tetragonal La2ScZn in P4mm, No. 99 by r²SCAN => D(E) averaged from about 0.2 eV below to about 0.2 eV above EF 1.179 states/eV per atom, mean Fermi speed 2.918 10⁵ m/s